| Crystal | Case | Functional | Remark | Result |
|---|---|---|---|---|
| amorphous InGaZnO4 of low density (5.24 g/cm³) | O atom (bonded to 2 Ga and 1 Zn; 2.51 Å from the defect) at interstitial H (charge -1; as a hydroxyl; nearest metals Ga at 2.5 Å, Ga at 2.7 Å, In at 2.7 Å, Ga at 3.3 Å and Zn at 3.3 Å) | LAK on r2SCAN geometries | such values missed their lab check; a learned potential made the glass; metals trap two of the electrons, and in HSE06 such forms are almost never as stable as charge +1; includes a lasting rearrangement of the glass | quadrupole coupling C_Q of ¹⁷O 5.99 MHz |
| In-Zn-O in the amorphous phase (In:Zn at. ratio 1:1) | O atom (bonded to 4 Zn; 3.66 Å from the defect) at interstitial H (charge -1; as a hydroxyl; nearest metals Zn at 2.4 Å, Zn at 2.6 Å, Zn at 2.7 Å, Zn at 2.7 Å and Zn at 2.9 Å) | r²SCAN | such values missed their lab check; a learned potential made the glass; it may ionize in a larger cell; metals trap two of the electrons, and in HSE06 such forms are almost never as stable as charge +1; includes a lasting rearrangement of the glass | quadrupole coupling C_Q of ¹⁷O -1.66 MHz; field-gradient asymmetry η 0.58 |
| In-Zn-O in the amorphous phase (In:Zn at. ratio 2:1) | O atom (bonded to 2 In and 2 Zn; 2.75 Å from the defect) at an O vacancy holding one H (charge +1; as H on metal; the missing O was bonded to 3 In and 1 Zn; nearest metals Zn at 2.2 Å, In at 2.2 Å, In at 2.3 Å, In at 2.3 Å and Zn at 3.4 Å) | r²SCAN | such values missed their lab check; a learned potential made the glass | quadrupole coupling C_Q of ¹⁷O -2.95 MHz; field-gradient asymmetry η 0.31 |
| amorphous In-Ga-Zn oxide (In:Ga:Zn = 5:1:3) | O atom (neighbours In at 2.12 Å (which has 6 O), In at 2.14 Å (6 O), In at 2.20 Å (5 O), In at 2.25 Å (6 O); 2.53 Å from the defect) at interstitial H (charge -1; as H on metal; nearest metals In at 1.9 Å, In at 1.9 Å, In at 2.5 Å, In at 2.8 Å and Zn at 3.3 Å) | r²SCAN | such values missed their lab check; a learned potential made the glass; usually not the lowest form at this charge; the sign means little, as η is near 1 | quadrupole coupling C_Q of ¹⁷O 1.65 MHz; field-gradient asymmetry η 0.83 |
| In-Ga-O in the amorphous phase (In:Ga at. ratio 1:1) | O atom (bonded to 4 In; 2.83 Å from the defect) at an O vacancy holding one H (charge +1; as H on metal; the missing O was bonded to 1 In and 2 Ga; nearest metals Ga at 1.8 Å, In at 2.0 Å, Ga at 2.7 Å, Ga at 3.0 Å and In at 3.2 Å) | r²SCAN | such values missed their lab check; a learned potential made the glass | quadrupole coupling C_Q of ¹⁷O 1.75 MHz; field-gradient asymmetry η 0.07 |
| amorphous form of Ga2O3 | O atom (bonded to 3 Ga; 3.69 Å from the defect) at an O vacancy (charge 0; the missing O was bonded to 3 Ga; nearest metals Ga at 1.6 Å, Ga at 1.6 Å, Ga at 3.0 Å, Ga at 3.1 Å and Ga at 3.8 Å) | LAK on r2SCAN geometries | such values missed their lab check; a learned potential made the glass | quadrupole coupling C_Q of ¹⁷O 3.89 MHz |
| a-InGaZnO (In:Ga:Zn = 3:1:2) | O atom (of a hydroxyl; neighbours Zn at 2.05 Å (which has 4 O), In at 2.39 Å (4 O), In at 2.64 Å (6 O); H at 0.977 Å; 0.98 Å from the defect) at interstitial H (charge -1; as a hydroxyl; nearest metals Zn at 2.3 Å, Zn at 2.5 Å, In at 2.6 Å, In at 2.6 Å and In at 2.9 Å) | r²SCAN | such values missed their lab check; a learned potential made the glass; it may ionize in a larger cell; metals trap two of the electrons, and in HSE06 such forms are almost never as stable as charge +1 | quadrupole coupling C_Q of ¹⁷O -5.57 MHz; field-gradient asymmetry η 0.73 |
| a-InGaZnO (In:Ga:Zn = 2:1:2) | O atom (bonded to 3 In and 1 Zn; 3.01 Å from the defect) at interstitial H (charge +1; as a hydroxyl; nearest metals In at 2.6 Å, Zn at 2.7 Å, In at 2.7 Å, In at 2.7 Å and In at 2.8 Å) | r²SCAN | such values missed their lab check; a learned potential made the glass | quadrupole coupling C_Q of ¹⁷O -2.30 MHz; field-gradient asymmetry η 0.86 |
| amorphous In-Zn oxide (In:Zn = 1:5) | O atom (bonded to 4 Zn; 2.59 Å from the defect) at interstitial H (charge -1; as H on metal; nearest metals Zn at 1.7 Å, Zn at 1.9 Å, Zn at 2.3 Å, Zn at 2.6 Å and Zn at 3.1 Å) | LAK on r2SCAN geometries | such values missed their lab check; a learned potential made the glass; usually not the lowest form at this charge | quadrupole coupling C_Q of ¹⁷O -1.11 MHz |
| a-InGaZnO (In:Ga:Zn = 1:4:1) | O atom (bonded to 1 Ga and 2 Zn at 1.80 to 1.99 Å), quenched, defect-free, sample ID 2 | r²SCAN | such values missed their lab check; a learned potential made the glass | quadrupole coupling C_Q of ¹⁷O 3.65 MHz; field-gradient asymmetry η 0.19 |
| a-InGaZnO (In:Ga:Zn = 1:3:6) | O atom (bonded to 2 Ga and 2 Zn; 3.11 Å from the defect) at an O vacancy (charge 0; the missing O was bonded to 1 In and 2 Zn; nearest metals Zn at 1.6 Å, Zn at 1.7 Å, In at 1.9 Å, Zn at 3.0 Å and Zn at 3.0 Å) | HSE06 on r2SCAN geometries | such values missed their lab check; a learned potential made the glass | quadrupole coupling C_Q of ¹⁷O -2.36 MHz |
| a-InGaZnO (In:Ga:Zn = 2:1:1) | O atom (bonded to 2 In and 2 Ga at 1.99 to 2.21 Å), quenched, defect-free, sample ID 4 | LAK on r2SCAN geometries | such values missed their lab check; a learned potential made the glass | quadrupole coupling C_Q of ¹⁷O -1.36 MHz |
| a-InGaZnO (In:Ga:Zn = 1:2:1) | O atom (bonded to 1 In and 2 Zn; 3.10 Å from the defect) at an O vacancy (charge 0; the missing O was bonded to 2 Ga and 1 Zn; nearest metals Zn at 1.6 Å, Ga at 1.6 Å, Ga at 1.6 Å, Ga at 3.1 Å and Ga at 3.3 Å) | HSE06 on r2SCAN geometries | such values missed their lab check; a learned potential made the glass | quadrupole coupling C_Q of ¹⁷O 5.92 MHz |
| Ga-Zn-O in the amorphous phase (Ga:Zn at. ratio 5:1) | O atom (bonded to 3 Ga at 1.83 to 1.92 Å), quenched, defect-free, sample ID 1 | r2SCAN with semicore states | such values missed their lab check; a learned potential made the glass | quadrupole coupling C_Q of ¹⁷O 5.96 MHz |
| a-InGaZnO (In:Ga:Zn = 2:3:1) | O atom (neighbours Ga at 1.90 Å (which has 3 O), Ga at 1.93 Å (5 O), In at 2.32 Å (3 O), In at 2.33 Å (5 O); 2.24 Å from the defect) at an O vacancy holding one H (charge -1; as H on metal; the missing O was bonded to 2 In and 1 Ga; nearest metals Ga at 1.8 Å, In at 2.2 Å, In at 2.2 Å, Ga at 3.4 Å and In at 3.5 Å) | HSE06 on r2SCAN geometries | such values missed their lab check; a learned potential made the glass; it may ionize in a larger cell; metals trap two of the electrons, and in HSE06 such forms are almost never as stable as charge +1; includes a lasting rearrangement of the glass | quadrupole coupling C_Q of ¹⁷O 3.04 MHz; field-gradient asymmetry η 0.11 |
| a-InGaZnO (In:Ga:Zn = 5:1:6) | O atom (bonded to 3 In and 1 Zn; 3.30 Å from the defect) at interstitial H (charge +1; as a hydroxyl; nearest metals Zn at 2.6 Å, In at 2.7 Å, In at 2.7 Å, In at 2.9 Å and Zn at 2.9 Å) | r²SCAN | such values missed their lab check; a learned potential made the glass | quadrupole coupling C_Q of ¹⁷O -2.29 MHz; field-gradient asymmetry η 0.70 |
| amorphous In-Ga-Zn oxide (In:Ga:Zn = 3:1:1) | O atom (bonded to 2 In and 2 Zn at 1.94 to 2.36 Å), defect-free, quenched sample 4 | LAK on r2SCAN geometries | such values missed their lab check; a learned potential made the glass | quadrupole coupling C_Q of ¹⁷O -4.57 MHz |
| amorphous form of In2O3 | O atom (bonded to 3 In at 2.05 to 2.19 Å), quenched, defect-free, sample ID 3 | LAK on r2SCAN geometries | such values missed their lab check; a learned potential made the glass | quadrupole coupling C_Q of ¹⁷O 4.47 MHz |